Calculated properties

Tl2NiH4 (I4/mmm) / PBEsol / density of electronic states g(E) within roughly 0.2 eV on either side of the Fermi level 0.232 states/eV per atom
tetragonal Ti8Ge (I4/mmm, no. 139) / v2-sregTM / density of electronic states g(E) within roughly 0.2 eV on either side of the Fermi level 1.202 states/eV per atom
cubic NiGe (P2_13, no. 198), +2% strain along the [111] axis, no transverse cell relaxation / PBEsol (remark: doubtful: the average over energy may be far from the value at the Fermi level itself, and can even change the other way) / density of electronic states g(E) within roughly 0.2 eV on either side of the Fermi level 0.425 states/eV per atom
hexagonal Ni2Ge (P-62m, no. 189) / LDA / density of electronic states g(E) within roughly 0.2 eV on either side of the Fermi level 0.340 states/eV per atom
tetragonal RuCu8 (I4/mmm, no. 139) / HSE06 / density of electronic states g(E) within roughly 0.2 eV on either side of the Fermi level 0.368 states/eV per atom / GH 44.74 GPa / aggregate Young's modulus Y (VRH) 121.6 GPa / C11 239.6 GPa / C12 71.19 GPa / C13 123.8 GPa
monoclinic V2TaS3Se3 (Cm, no. 8) / r²SCAN+D3(BJ) / density of electronic states g(E) within roughly 0.2 eV on either side of the Fermi level 0.185 states/eV per atom / spin polarisation in the vicinity of the Fermi level -52.04 % / maximum atom-resolved spin moment 1.241 μB
trigonal In3Pt2 (P-3m1, no. 164) / vdW-DF / density of electronic states g(E) within roughly 0.2 eV on either side of the Fermi level 0.261 states/eV per atom
orthorhombic AlYC (Cmcm, no. 63) / HSE06 / density of electronic states g(E) within roughly 0.2 eV on either side of the Fermi level 0.097 states/eV per atom
AgCu2In5 (Cm), -2.4% biaxial strain in the (001) plane / HSE12 (remark: doubtful: the k-mesh, or the interpolation on it, may be too coarse) / density of electronic states g(E) within roughly 0.2 eV on either side of the Fermi level 0.271 states/eV per atom
tetragonal Ga2Tl (I4/mmm, no. 139) / WC / density of electronic states g(E) within roughly 0.2 eV on either side of the Fermi level 0.422 states/eV per atom / average electron speed at the Fermi level 12.21 10⁵ m/s
rhombohedral Ga2NiFe4 (R-3m, no. 166), +1.5% biaxial (0001) strain at constant perpendicular cell length / MS-B86bl / density of electronic states g(E) within roughly 0.2 eV on either side of the Fermi level 0.528 states/eV per atom / spin polarisation in the vicinity of the Fermi level -7.96 % / maximum atom-resolved spin moment 2.407 μB
orthorhombic Al4Ni2CoPt (Amm2, no. 38) / OFR2 / density of electronic states g(E) within roughly 0.2 eV on either side of the Fermi level 0.428 states/eV per atom / spin polarisation in the vicinity of the Fermi level -7.30 % / maximum atom-resolved spin moment 0.654 μB
cubic Ga4Sb3N (Pm-3m, no. 221) / LDA (remark: doubtful) / density of electronic states g(E) within roughly 0.2 eV on either side of the Fermi level 0.501 states/eV per atom
orthorhombic VTiGe2 (Pmm2, no. 25), under biaxial strain of +1.5% in the (100) plane / r²SCAN / density of electronic states g(E) within roughly 0.2 eV on either side of the Fermi level 0.589 states/eV per atom / average electron speed at the Fermi level 4.487 10⁵ m/s / elastic strain energy 3.862 meV per atom / mean in-plane stress (negative in compression) 3.238 GPa
triclinic Ti3Zr3N (P1, no. 1), P = 6 GPa / OFR2 / density of electronic states g(E) within roughly 0.2 eV on either side of the Fermi level 0.948 states/eV per atom
Hf2NbSe2Te4 (P3m1) / LDA (VWN) / density of electronic states g(E) within roughly 0.2 eV on either side of the Fermi level 0.409 states/eV per atom